DFT results

According to PBE0-D3(BJ)//ωB97X-D3(BJ), the electron-capture-induced dissociation of vapor-phase Pd(OH) into OH and Pd⁻ (remark: not checked against measurements) has a thermochemical onset at 0 K of 1.73 eV.
According to r2SCAN-D4//ωB97X-D3(BJ), the gas-phase dissociative electron attachment e⁻ + TeH(iPr) → Te(iPr)⁻ + H (remark: not checked against measurements) has a thermochemical onset at 0 K of 0.95 eV.
At the PBE0-D3(BJ)//ωB97X-D3(BJ) level, the formation of the NiCl(PH3)⁺/Cl⁻ ion pair in electron collisions with free NiCl2(PH3) molecules (remark: not checked against measurements) shows a thermochemical onset at 0 K of 7.64 eV.
According to B2GP-PLYP-D3(BJ)//ωB97X-D3(BJ), the gas-phase dissociative electron attachment e⁻ + Zr(NH2)(NMe2) → Zr(NMe2) + NH2⁻ (remark: not checked against measurements; a ground state's spin is unsure) has a thermochemical onset at 0 K of 3.60 eV.